{"compound": "N2 adsorbed on NH-precovered Ru(0001) with 9.8 NH per nm²", "system": "surface cell area 1.02 nm²", "method": "RPBE//rev-vdW-DF2", "remark": "the same calculation in rev-vdW-DF2 missed its lab check on clean surfaces; the layer rearranges into a higher form than its reference, and a lower one may exist", "adsorption energy (negative values indicate binding) [eV]": 0.26, "ΔE_ads relative to the clean surface (positive = weaker adsorption) [eV]": 0.57}
{"compound": "gas-phase dissociation AlCpCl → AlCp + Cl", "method": "ωB97M-V//ωB97X-D3(BJ)", "remark": "not checked against measurements", "bond dissociation energy at 0 K [eV]": 2.65}
{"compound": "silicon-doped HfO2 in the polar Pca2_1 phase, Si on 6.25% of cation sites", "system": "zero stress, single Hf30Si2O64 SQS, homogeneous polarization switching via the tetragonal phase", "method": "GGA-PBEsol", "remark": "the same calculation in r2SCAN+rVV10 missed its lab check; the tetragonal structure is distorted; real films switch at far lower fields", "forward intrinsic coercive field (maximum-slope estimate from the switching path) [MV/cm]": 10.8, "backward-switching intrinsic Ec, from the steepest gradient of the energy–polarization path [MV/cm]": 20.8}
{"compound": "HfRuSi", "space_group": "P-62m", "system": "r2SCAN structure", "method": "r²SCAN + spin-orbit coupling", "mean Fermi velocity vF [×10⁵ m/s]": 5.35}
{"compound": "reaction Rh(Me-amd)(CO)* → Rh(CO)* + Me-amd* on Rh(111)", "system": "Me-amd: N,N'-dimethylacetamidinate", "method": "RPBE//rev-vdW-DF2", "energy barrier for the surface reaction from the adsorbed initial state [eV]": 0.52}
{"compound": "Mo(110)/m-HfO2(010)/Mo(110) stack with 5.6 extra O atoms per nm²", "system": "model's 5 O atoms bonded to two Hf and one Mo in the monoclinic HfO2(010) in a stack", "method": "PBEsol on r²SCAN geometries", "remark": "atoms' shifts narrowly missed their lab check; one small model of the interface; the shift's zero is unsure by a few tenths of an eV", "average initial-state O 1s BE shift vs. the mean BE in m-HfO2(010) at 3–5.5 Å from the metal [eV]": -0.28, "min. initial-state O 1s BE shift vs. the mean line in m-HfO2(010) at 3–5.5 Å from the metal [eV]": -0.48, "highest O 1s binding-energy shift in the initial-state approximation, referenced to the average 3–5.5 Å from the metal in monoclinic HfO2(010) [eV]": -0.05}
{"compound": "amorphous Al2O3 with 7.2 OH/nm²", "system": "reaction O-[C3H9Si]* + MoF6 → O-MoF5* + [C3H9Si]F at a full inhibitor layer of (dimethylamino)trimethylsilane (bound by SiMe3(NMe2) + H* → SiC3H9* + C2H7N; 2.7 per nm²), 1.11 nm² supercell", "method": "rev-vdW-DF2//r²SCAN+rVV10", "remark": "not checked against measurements; one patch of a glass that a learned potential made; the slab has a lower form", "apparent activation energy relative to the separated reactants [eV]": 0.74, "barrier height measured from the adsorbed state [eV]": 1.10, "energy change of reaction from isolated reactants to adsorbed products [eV]": -0.85, "reaction energy between isolated reactants and isolated products [eV]": -1.06}
{"compound": "AlN(0001), with NH2 on three in four of the top Al atoms and NH3 on the rest", "system": "reaction N-H* + Ru(tmm)(CO)3 → N-Ru(CO)3(tmm·H)* (with one of the surface's NH2 pulled off it and onto the Ru in the product's settled form, so that the unit has no bond to the surface; Ru(tmm)(CO)3 = tricarbonyl(trimethylenemethane)ruthenium), 1.00 nm² cell", "method": "rev-vdW-DF2//r²SCAN+rVV10", "remark": "r2SCAN+rVV10 missed its lab check on barriers; a lower path may exist; other bonds change too; the polar slab has an unscreened field", "barrier height measured from the adsorbed state [eV]": 2.40, "apparent activation energy relative to the separated reactants [eV]": 1.96}
{"compound": "amorphous hydrogenated silicon carbide (a-SiC:H) containing 42 at.% hydrogen (Si40C44H60 model)", "system": "one Kr atom, at the migration bottleneck of one glass model, centred 1.42 Å from the nearest atom before gas insertion, tightest contact 2.28 Å from guest Kr to host H", "method": "PBE0-D3(BJ) on r²SCAN+rVV10 geometries", "remark": "not checked against measurements; the glass is a bond-switching model", "permeation energy barrier ΔE_perm (top of the easiest pathway through the glass, with the free gas as zero) [eV]": 2.82, "migration barrier from the lowest-energy site to the highest saddle point on the most favorable path through the glass [eV]": 2.27}
{"compound": "AlRh", "space_group": "Pm-3m", "system": "Rh randomly substituted for Al, 12% of Al sites, equivalent to 6.1 per 100 total lattice sites", "method": "GGA-PBEsol", "density of states at the Fermi level [states/(eV atom)]": 0.55}
{"compound": "O vacancy with added N near the amorphous Al2O3/amorphous In3GaZn2O8 interface", "system": "at a depth of 2.6 Å in amorphous In3GaZn2O8 from interface 1", "method": "HSE", "remark": "one site in one model; this method missed its lab check", "Fermi-contact term A_iso for N-14, atom of highest spin density, q = +2 [MHz]": 37.8}
{"compound": "HCl-exposed hydroxylated m-HfO2(001) (starting surface 7.6 bridging OH/nm², HCl uptake 0.9 per nm²)", "system": "1.05 nm² surface cell", "method": "r²SCAN+rVV10", "remark": "from a provisional projection", "mean H-O ICOHP for added H bonded to 1 O [eV]": -9.19, "ICOBI-derived mean bond order of H–O bonds formed by added H having 1 O in the first coordination shell": 0.75}
{"compound": "amorphous indium gallium oxide with an atomic In:Ga ratio of 3:1", "system": "O atom (bonded to 3 In; 3.10 Å from the defect) at an O vacancy holding two H (charge +2; as one H on metal and a hydroxyl; the missing O was bonded to 2 In and 2 Ga; nearest metals Ga at 2.0 Å, In at 2.2 Å, Ga at 2.2 Å, In at 2.7 Å and Ga at 3.4 Å)", "method": "r²SCAN", "remark": "such values missed their lab check; a learned potential made the glass", "¹⁷O quadrupolar coupling constant C_Q [MHz]": -3.28, "asymmetry ηQ of the quadrupole coupling tensor": 0.53}
{"compound": "an O vacancy near the interface of GeO2 on Ge(001)", "system": "0.1 Å into the amorphous GeO2 from interface 2, at a site bonded to 2 Ge", "method": "r²SCAN", "remark": "one site in one model; the same calculation in HSE06 missed its lab check", "U_eff = E(q+1) + E(q−1) − 2E(q) at q = -1 [eV]": -1.14}
{"compound": "gas-phase dissociative ionization e⁻ + TeMe(vinyl) → Te(vinyl) + CH3⁺ + 2 e⁻", "method": "PBE0-D3(BJ)//ωB97X-D3(BJ)", "remark": "not checked against measurements", "thermochemical threshold Eth(0 K) [eV]": 12.20}
{"compound": "bare tungsten(110)", "system": "reaction [C3H7O]* + HfCp(NMe2)3 → NMe2* + [C3H7O]Hf(C5H5)(NMe2)2 (HfCp(NMe2)3 = (cyclopentadienyl)tris(dimethylamido)hafnium) at a full inhibitor layer of isopropanol (bound by iPrOH → C3H7O* + ½ H2; 4.0 per nm²), 1.48 nm² supercell", "method": "optB88-vdW//r²SCAN+rVV10", "remark": "not checked against measurements; a structure isn't fully relaxed; an inhibitor lifts off the surface, over an unknown barrier; from a constrained structure, not a true saddle; the true top may be higher", "apparent activation energy relative to the separated reactants [eV]": 1.45, "barrier height measured from the adsorbed state [eV]": 2.41}